Simulation summary

| formula | symmetry | theory | result |
|---|---|---|---|
| MgZrAu4 | Cmmm | DFT (r2SCAN) | C11 240 GPa; C12 106 GPa; C13 54.3 GPa; C22 240 GPa; C23 106 GPa; C33 228 GPa |
| FeNiRh4Ga2 | P4/mmm | DFT (r2SCAN) | Fe 3d contribution to N(EF) in states per eV per Fe atom 0.38; Ni 3d contribution to N(EF) in states per eV per Ni atom 2.05; Rh 4d contribution to N(EF) in states per eV per Rh atom 0.57; Ga 4s contribution to N(EF) in states per eV per Ga atom 0.015; Ga 4p contribution to N(EF) in states per eV per Ga atom 0.11 |